[r²SCAN+rVV10 in VASP] dicobalt hexacarbonyl tert-butylacetylene adsorbed on α-cristobalite SiO2(101) with 4.9 single silanols per nm², coverage 0.61 per nm², intact (remark: this method missed its lab check): adsorption energy (negative if bound) = -0.89 eV